| crystal | case | functional | remark | vacuum level at the polarization's positive face minus that at its negative face [eV] |
|---|---|---|---|---|
| unsupported (011) nanosheet comprising 4 cationic layers of orthorhombic Pca21-Hf₀.₅Zr₀.₅O₂ | polar axis along c, alternating Hf and Zr planes, 3 H₂O adsorbed on each surface and 1 H⁺ transferred from the positive to the negative surface per 37 Å² cell | PBEsol on r²SCAN+rVV10 geometries | not checked against measurements; some molecules are loosely bound and turn easily; sensitive to the arrangement of H | 0.19 |